Calculations on Zr3Hf2NbN6 (zirconium hafnium niobium nitride) [P3m1, trigonal] with DFT-PBEsol yield an enthalpy of formation of -1.8 eV per atom.

With DFT-PBEsol, we obtain for RuPt2Cd [P4/mmm] (remark: without LO-TO splitting) an ω_max(Γ) of 216 cm^-1.

With DFT-HSE06, we obtain for SrCO3 [R3m, rhombohedral] (-0.75% uniaxial strain along [0001]) a computed direct gap E_g,dir of 6.511 eV, an energy relative to the unstrained structure of 0.205 meV atom⁻¹ and an axial stress under uniaxial loading (tensile positive) of -0.353 GPa.

Calculations on YNaAs2O7 [C2, monoclinic] (+2% uniaxial strain along [100]) with DFT-r2SCAN yield a volume per atom of 15 Å³ per atom.

Calculations on MgTi3N (magnesium titanium nitride) [Pm-3m, cubic] with DFT (LDA) yield an enthalpy of formation of -0.9 eV per atom.

With DFT-r2SCAN, we obtain for PbGe5 (lead germanide) [P3m1, trigonal] an average DOS within approximately ±0.2 eV of the Fermi level of 0.098 states/eV per atom.

With rSCAN, we obtain for Ge3Si [Pmma] (+3% biaxial strain in the (010) plane, other dimensions held) an energy relative to the unstrained structure of 23.26 meV atom⁻¹ and an average of the two in-plane principal stresses (tension taken as positive) of 5.230 GPa.

Calculations on Hf2Nb3Mo [Cmmm] with rMGGAC yield an average DOS within approximately ±0.4 eV of the Fermi level of 1.024 states/eV per atom.

With rev-vdW-DF2, we obtain for Pd2Si3 (palladium silicide) [P63/mmc, hexagonal] (-1.2% uniaxial strain along [0001]) a computed band gap of 0.0 eV.

With DFT (LDA), we obtain for the Zr-Pt-Sn compound ZrPt4Sn [F-43m, cubic] (on the lattice of ZrNi4Sn) an average DOS within approximately ±0.2 eV of the Fermi level of 0.301 states/eV per atom.

With DFT-r2SCAN, we obtain for NbTaSi (niobium tantalum silicide) [I4/mmm, tetragonal] an average DOS within approximately ±0.4 eV of the Fermi level of 0.494 states/eV per atom and a maximum zone-centre vibrational frequency of the computational cell of 391.2 cm^-1.

With vdW-DF3-opt2, we obtain for RbZnGaBr6 (rubidium zinc gallium bromide) [P312, trigonal] an enthalpy of formation of -1.2 eV per atom.